formula  space group  system  method  formation enthalpy [eV]
hexagonal Mg3Ru3Ga2B  P-62m  neutral boron on the ruthenium site (B_Ru), 27-atom cell, from the pure elements  MACE-MPA-0 (machine-learned potential)  1.3